Formula  Symmetry  Theory  Result
LaMnTeO6  C2/c  r²SCAN+U  elastic constant C46 -25.0 GPa
VNi9Cu2  P4/mmm  r2SCAN  nearest-neighbour spacing d(Ni–Ni) 2.46 Å; shortest V–Ni bond length 2.46 Å; shortest Ni–Cu bond length 2.47 Å
Au4GaSn2Sb  P2/m  r2SCAN  ⟨q_Bader⟩(Au) -0.69 e; ⟨q_Bader⟩(Ga) 0.63 e; ⟨q_Bader⟩(Sn) 0.80 e; ⟨q_Bader⟩(Sb) 0.56 e
triclinic CrNb₂Te₆  P1̄  r²SCAN+rVV10  volume 27.6 A^3/atom
tetragonal MgCrAu₁₄  P4/mmm  r2SCAN  D(E_F) with spin-orbit interaction 0.31 per eV per atom
orthorhombic rhenium tetraphosphide  Pbca  r2SCAN  volume 15.8 A^3/atom
orthorhombic Rh₄CuGa₃  Pmmm  r2SCAN  V_zz(Cu) -1.35 ×10²¹ V/m²; asymmetry parameter η of the Cu EFG tensor 0.43; magnitude of C_Q(Cu) 7.21 MHz; max. NQR freq. (Cu) 3.71 MHz
monoclinic TaPt₂Se₃  P2₁/m  r²SCAN+rVV10  unscreened Drude plasma energy 2.44 eV; minimum Drude plasma frequency over polarization directions 1.11 eV; lowest plasmon frequency 19.40 eV; solar absorptivity of the opaque material 59 %; light transmittance τ_v of a 10 nm layer 35 %; bandwidth of hyperbolic dispersion 0.08 eV
tetragonal Ti₄BBi₂  I4/mcm  r2SCAN  V_zz(Ti) -1.55 ×10²¹ V/m²; asymmetry parameter η of the Ti EFG tensor 0.68; magnitude of C_Q(Ti) 9.24 MHz; max. NQR freq. (Ti) 1.88 MHz; V_zz(B) 1.17 ×10²¹ V/m²; asymmetry parameter η of the B EFG tensor 0.00
triclinic C₁₅H₁₀F₂O  P1̄  r²SCAN+rVV10  D_calc 1.50 g/cm3
monoclinic CsNaWS₄  P2₁/m  r²SCAN+rVV10  electron DOS mass m_de 1.5 m₀; effective conduction band density of states (300 K) 4.7e+19 cm^-3; energy difference between the first and second conduction bands 0.32 eV; valence-band hole effective mass 1.7 m₀; valence band DOS mass 3.8 m₀; N_V (300 K) 1.9e+20 cm^-3
Mn3Sn2Se2  R-3m  r2SCAN  magnetic moment per atom 0.49 μ_B/atom
orthorhombic IrGe₂  Cmce  r2SCAN  reflectivity at 450 nm 42 %; reflectivity at 550 nm 43 %; reflectivity at 633 nm 50 %; reflectivity at 650 nm 50 %
tetragonal BaCaLa₂Pt  P4/mmm  r2SCAN  reflectivity at 450 nm 52 %; reflectivity at 550 nm 55 %; reflectivity at 633 nm 55 %; reflectivity at 650 nm 55 %
orthorhombic YCuO₃  Pbcm  r2SCAN  electron DOS mass m_de 9.5 m₀; effective conduction band density of states (300 K) 7.4e+20 cm^-3; energy difference between the first and second conduction bands 0.00 eV; valence-band hole effective mass 1.5 m₀; valence band DOS mass 2.4 m₀; N_V (300 K) 9.3e+19 cm^-3
orthorhombic MgUB₂O₇  Pbcm  r2SCAN  ⟨q_Bader⟩(Mg) 1.78 e; ⟨q_Bader⟩(U) 3.11 e; ⟨q_Bader⟩(B) 2.42 e; ⟨q_Bader⟩(O) -1.39 e